Computed values

Task: estimate the DFT (r2SCAN) result for the Au(Si)–F(i) complex in diamond cubic Si (charge +2, Cs but nearly C3v symmetry, local vibrational mode: the only one, mainly a stretch of Si-F).
Answer: harmonic wavenumber ν̃ 796 cm^-1, harmonic frequency calculated in the 64-atom host supercell with one k-point 813 cm^-1 and wavenumber ν̃ in the harmonic approximation (Si-30 replacing one Si-28 atom 1.63 Å away from the defect's F) 786 cm^-1